When Be1 Cl4 Ge1 [Cmcm, no. 63] is calculated with r2SCAN+rVV10, the shortest Be–Cl bond length is 1.98 Å and the shortest Ge–Cl bond length is 2.41 Å.
When Ac1 C2 Na1 O6 [Pmc2₁, no. 26] is calculated with r2SCAN shifted to the HSE06 gap, the static refractive index n(0) is 1.66, the high-frequency dielectric constant is 2.76, the refractive index at a wavelength of 589 nm is 1.68, the long-wavelength birefringence is 0.125, the birefringence (λ = 589 nm) is 0.132 and the Vd is 65.
We ran r2SCAN on the copper beryllium fluoride CuBeF₅ [C2/c, no. 15] and found that its formation energy relative to the convex hull is 30 meV/atom, its atomisation energy per atom is 4.15 eV per atom and its density is 3.58 g cm⁻³.
When MgCo4P2 [P42/mnm] is calculated with r2SCAN, the plasma frequency is 2.66 eV, the √⟨v_F²⟩ is 2.34 ×10⁵ m/s, the resistivity–mean free path product (ρλ) is 17.9 ×10⁻¹⁶ Ω m², the lowest Drude plasma frequency is 2.28 eV, the largest principal value of ωp is 3.29 eV and the product of bulk resistivity and mean free path (ρ0λ) along the optimal axis is 13.4 ×10⁻¹⁶ Ω m².